First-principles data

PBE0+SOC gives BiGaF6 (space group R-3) a min. optical phonon freq. at Γ (imag. as negative) of 76.40 cm-1.

GGA-PBEsol predicts that trigonal ordered PbGe$_{0.5}$Sn$_{0.5}$ (space group P3m1, #156) (-2.4% biaxial strain in the (0001) plane) has a min. optical phonon freq. at Γ (imag. as negative) of 17.81 cm-1.

SevenNet-l3i5+D3(BJ) (machine-learned potential) gives Pb2HfTiO6 (space group Imm2) a min. optical phonon freq. at Γ (imag. as negative) of 23.20 cm-1.

PET-OMat-S (machine-learned potential) gives cubic TaMoNiAl (space group F-43m, #216) a min. optical phonon freq. at Γ (imag. as negative) of 153.4 cm-1.

r²SCAN gives orthorhombic Si$_{2}$CSn (space group Fmm2, #42) (-1.5% biaxial strain in the (010) plane) a min. optical phonon freq. at Γ (imag. as negative) of 147.6 cm-1.

HSE06 gives tetragonal Ta$_{3}$W$_{2}$Ru (space group P4/mmm, #123) a min. optical phonon freq. at Γ (imag. as negative) of 78.39 cm-1.

PET-MAD-S 1.6 (machine-learned potential) gives InGaB2As4 (space group Amm2) (on the lattice of InGaB2P4) a min. optical phonon freq. at Γ (imag. as negative) of 40.71 cm-1.

MACE-MPA-0 (machine-learned potential) gives rhombohedral CaGa$_{2}$P$_{2}$O$_{7}$ (space group R32, #155) (on the lattice of CaGa2As2O7) a min. optical phonon freq. at Γ (imag. as negative) of -36.50 cm-1.